SrCaCuSb (I-4m2); optB88-vdW; mean atomic volume 28 A^3/atom
trigonal ordered CdTe₀.₁₂₅Se₀.₅S₀.₃₇₅ (P3m1); PET-OMAD-S+D3(BJ) (machine-learned potential); mean atomic volume 27 A^3/atom
Mg5In4Al (P4/mmm); PET-OMat-S (machine-learned potential); mean atomic volume 23 A^3/atom
rhombohedral ordered Sc₀.₅Ga₀.₅N (R-3m); DFT (PBEsol); mean atomic volume 10 A^3/atom